Computed values

tetragonal lanthanum ruthenium indium boride (LaRu2In2B) in No. 123 by MS0 => D(E) averaged from about 0.4 eV below to about 0.4 eV above EF 0.371 states/eV per atom